Calculated properties

- LiTlMn2Br6 in #15: r2SCAN+U+rVV10 calculated direct gap Eg^dir 3.91 eV, calculated energy gap including spin-orbit interaction 3.64 eV
- NiCuAu4 in #12: r²SCAN Ni 3d projected DOS at the Fermi level (states/eV per Ni atom) 0.86, Cu 3d projected DOS at the Fermi level (states/eV per Cu atom) 0.10, Au 5d projected DOS at the Fermi level (states/eV per Au atom) 0.086
- Mg3Pd12Sb in #123: r²SCAN optical dielectric constant (real part, 633 nm) -5.4, ε2 at 633 nm 21
- Cs3CuCd2F9 in #12: r²SCAN electron effective mass m* 8.80 m_e
- Hf3FeCo8 in R3m: r²SCAN heat of formation -0.22 eV/atom
- MnNi2Rh in P4/mmm: r²SCAN EFG Vzz (Mn) 0.23 ×10²¹ V/m², η of the EFG at Mn 0.00, Mn quadrupolar coupling magnitude 1.82 MHz, highest pure quadrupole resonance frequency of manganese 0.547 MHz, EFG Vzz (Ni) 1.01 ×10²¹ V/m², η of the EFG at Ni 0.16
- Cs3RuBr7 in P4/mbm: r2SCAN+rVV10 heat of formation -1.32 eV/atom
- Y3Mg2 in R-3c: r²SCAN DOS at the Fermi level 1.00 per eV per atom